Simulation summary

Calculations on the band of the O-H stretch of OH bonded to Hf (the highest in wavenumber of 3 such; one mode per cell) at the reacting site after the step O-Hf(C5H5)(OH)2* + H2O → O-Hf(OH)3* + CpH (earlier: HfCp(NMe2)3 binds at O-H and loses NMe2 as HNMe2, then H2O replaces the grafted group's NMe2 with OH, releasing HNMe2 (twice)) on hydroxylated α-cristobalite SiO$_2$(101) (single silanols, 4.9 OH/nm²) (slab model with a cell area of 1.6 nm²) with r2SCAN+rVV10 (remark: not checked against measurements; the product may have lower forms) yield an IR band intensity per simulation cell (electric field along the surface normal) of 46 km/mol.